crystal & symmetry & system & method & remark & result \\
\hline
K4Pt2Te3Se & Cm & +1.6% biaxial strain in the (100) plane, other dimensions held & GGA-PBEsol & doubtful & electron effective mass m* 0.39 mₑ \\
ordered PdS₀.₅Se₀.₅ & P4̄m2 & - & SevenNet-0 (machine-learned potential) & without LO-TO splitting & maximum zone-center phonon frequency (no LO-TO splitting) 352 1/cm \\
TiCrSb & Pnma & - & DFT-LDA & - & DOS within ~0.4 eV of E_F 1.001 states/eV per atom; maximum local spin moment 1.314 μB \\
BaHgIn & P6₃/mmc & - & r²SCAN & doubtful & DOS within ~0.2 eV of E_F 0.658 states/eV per atom \\